{"compound": "the reaction Rh(acac)(cod)* → Rh(cod)* + acac* on Rh(211) precovered with 11.2 B per nm²", "system": "1.78 nm² cell, acac: acetylacetonate, cod: 1,5-cyclooctadiene", "method": "harmonic transition-state theory on RPBE//rev-vdW-DF2", "remark": "may be too fast, as any rise to the separated fragments isn't counted", "reactive sticking coefficient at 300 °C (log10)": -10.4}